Simulation summary

compound	space group	functional	formation energy from the elements [eV per atom]
Cd2BeS2Te	P3m1	DFT (r2SCAN)	-0.6
In6LiZr	#123	DFT (r2SCAN)	-0.3
Ga2IBr	C2/m	rVV10	-0.7
AgCu4Hf	#216	DFT (r2SCAN)	-0.2